DFT results

We ran r2SCAN meta-GGA on Cu4Au4Ga [I4/mmm] and found that its worst-axis ρ_0λ is 9.89 ×10⁻¹⁶ Ω m².

When La2PdSn8 [P4/mmm] is calculated with r2SCAN meta-GGA, the interband contribution to ε_2 at 3 eV is 14 and the interband contribution to ε_2 at 5 eV is 6.0.

We ran r²SCAN+rVV10 on InPSe2S2 [C2] and found that its hull distance is 26 meV per atom, its cohesive energy is 3.37 eV atom⁻¹ and its ρ_calc is 3.93 g/cm³.

When Rb2UCl4F2 [C2/m] is calculated with r²SCAN+U, the closest U–F contact distance is 2.09 Å, the closest U–Cl contact distance is 2.69 Å and the closest Rb–F contact distance is 2.91 Å.

When LiCa2PuS4 [P2/m] is calculated with r2SCAN meta-GGA, the conduction-band effective mass is 15.00 m₀.

When Fr2MnF5 [P4/mmm] is calculated with HSE06 hybrid DFT, the computed bandgap energy is 4.11 eV.

We ran r2SCAN meta-GGA on PrBS3 [Pna2_1] and found that its praseodymium 5d occupation number per atom is 1.7, its boron 2p occupation number per atom is 2.2, its sulfur 3p occupation number per atom is 4.5 and its normalized first moment of the occupied S 3p projected density of states about the VBM is -2.21 eV.

We ran r²SCAN+rVV10 on Cu2Br13 [P-1] and found that its magnetic moment per atom is 0.00 μB per atom.

When PbNi2F6 [P-31m] is calculated with r²SCAN+U, the ab-plane hole mass is 2.4 m₀ and the hole eff. mass (c direction) is 1.7 m₀.

When ScIrGa2 [P2_1/m] is calculated with r2SCAN meta-GGA, the gallium 4p occupation number per atom is 2.3 and the DOS-weighted average of E − E_F over occupied Ga 4p states is -3.47 eV.

We ran r2SCAN meta-GGA on Ca2AgGeSi2 [Fmmm] and found that its average Bader charge of Ca is 1.42 e, its average Bader charge of Ag is -0.75 e, its average Bader charge of Ge is -1.00 e and its average Bader charge of Si is -0.54 e.

We ran r2SCAN meta-GGA on Hf4AlC2Te [P-6m2] and found that its elastic constant C11 is 282 GPa, its elastic constant C12 is 67.3 GPa, its elastic constant C13 is 81.3 GPa, its elastic constant C33 is 279 GPa and its elastic constant C44 is 114 GPa.